Computed values

| Formula | Symmetry | Case | Method | Remark | Result |
|---|---|---|---|---|---|
| In3Ga2As5 | Imm2 | on the lattice of In3Ga2P5 | r²SCANh | - | theoretical smallest direct gap 1.419 eV |
| Be4SO3 | #215 | - | LDA | doubtful | hole mass (harmonic mean over directions) 0.815 m_e |
| Pt5Cu4 | #139 | - | r²SCAN | without LO-TO splitting | highest zone-center phonon frequency 196 cm-1 |
| glaserite-type K3YV2O8 | - | lattice fixed to that of K3ScV2O8 | DSH | - | theoretical band gap 7.22 eV |
| Y2VIr3 | #166 | - | r²SCAN | - | volume 17.7 Å³/atom |
| LaGe5 | #71 | (100) biaxial strain, ε∥ = +2.25%, ε⊥ = 0 | PBEsol | - | density of states within about 0.2 eV of the Fermi level 0.443 states/eV per atom; energy relative to the unstrained cell 10.91 meV/atom; mean in-plane stress, positive in tension 3.609 GPa |
| Zr4CN3 | #164 | - | PBEsol | - | phonon-limited resistivity at 300 K 19.1 μΩ cm |
| CdSrBiAsO6 | #146 | - | HSE06 | - | volume 13.1 Å³/atom |
| HfTiW | #74 | - | PET-OMat-S (machine-learned potential) | - | bulk modulus 145 GPa |
| Mo3WTe8 | P-6m2 | - | rVV10 | - | highest zone-centre vibration of the computed cell 268.0 cm⁻¹; energy of mixing from MoTe2 and WTe2 in the P-6m2 structure -1.058 meV/atom |
| YVO4 | #125 | - | PBEsol | - | formation energy -3.02 eV/atom |
| Hf4AsGaN2 | #187 | - | r²SCAN | - | formation energy -1.29 eV/atom |
| TiNiGe | #62 | +2% strain applied along the [010] axis | r²SCAN | - | longest distance from Ge to its first shell of neighbours 2.698 Å; mean transverse strain -0.630 % |
| Sr5SSe4 | #139 | - | r²SCAN | - | lattice constant a 4.406 Å; lattice constant c 31.13 Å; density 4.319 g/cm³; mean distance to the nearest neighbour 3.085 Å; shortest distance from S to its first shell of neighbours 3.042 Å; longest distance from S to its first shell of neighbours 3.116 Å |
| Cs2K2ZnP2 | R-3m | +1.5% biaxial strain in the (11-20) plane, other dimensions held | HSEsol | - | theoretical smallest direct gap 1.691 eV |
| L12 TiIr3 | #221 | under biaxial strain of -1% in the (111) plane | r²SCAN | without LO-TO splitting | highest zone-center phonon frequency 225 cm-1 |
| MgCu2In | #225 | - | PBEsol | - | density of states within about 0.2 eV of the Fermi level 0.212 states/eV per atom; mean Fermi velocity 12.66 10⁵ m/s; shear modulus (Hill average) 38.91 GPa; Young's modulus (Hill average) 102.6 GPa; elastic constant C11 113.2 GPa; elastic constant C12 84.85 GPa |
| Li2HgSiSe4 | #121 | - | r²SCAN50 | - | theoretical smallest direct gap 4.619 eV |
| MgTi2Pt2 | Immm | - | AM05 | - | volume 16.5 Å³/atom |
| Sr2MnO2F2 | #139 | lattice fixed to that of Sr2CuO2F2 | r²SCAN | without LO-TO splitting | highest zone-center phonon frequency 467 cm-1 |
| CaCuSiGe2 | #107 | - | PET-OMat-S (machine-learned potential) | without LO-TO splitting | highest zone-center phonon frequency 340 cm-1 |
| CaZnGa | #194 | - | HSE06 | - | volume 21.8 Å³/atom |
| SrAgAsO4 | Cmcm | on the lattice of CaAgAsO4 | HSE06 | without LO-TO splitting | highest zone-center phonon frequency 899 cm-1 |
| Ra2SrSeS2 | #15 | - | PET-MAD-S 1.6+D3(BJ) (machine-learned potential) | - | shear modulus (Hill average) 23.71 GPa; Young's modulus (Hill average) 60.91 GPa; highest zone-centre vibration of the computed cell 236.6 cm⁻¹; energy of mixing from Ra2SrS3 and Ra2SrSe3 in the Immm structure 6.344 meV/atom; Poisson's ratio (Hill average) 0.285; longitudinal speed of sound in a polycrystal 3.753 km/s |
| BaYAgS2Se | Cmcm | - | r²SCAN | - | volume 25.7 Å³/atom |
| MgPb4Se2S3 | #44 | - | r²SCAN | - | formation energy -0.82 eV/atom |
| Sr3MoO6 | #12 | - | r²SCAN | - | theoretical smallest direct gap 2.795 eV |
| NdCoSi3 | #107 | - | PBEsol+U | - | volume 15.8 Å³/atom |
| Sr2Hg4AlInSi2 | #5 | - | HSE12 | - | density of states within about 0.2 eV of the Fermi level 0.184 states/eV per atom |
| TaAgPtPd | I-4m2 | on the lattice of TaRhPtPd | optPBE-vdW | - | theoretical band gap 0.00 eV |
| NbZnI4 | #12 | - | r²SCAN+rVV10 | - | density of states within about 0.2 eV of the Fermi level 0.736 states/eV per atom |
| Ca2LaBiO6 | #148 | - | HSE06 | - | volume 15.3 Å³/atom |